Compound  Symmetry  System  Method  Substitution energy E_sub [eV]
K₄HClBr₂  P2/m, #10  oxygen at the chlorine position, site fraction 1/4  r2SCAN  3.0